Calculated properties

Formula; Symmetry; Method; V/N [A^3/atom]
AgFeCl5; C2/m; r²SCAN+rVV10; 29.3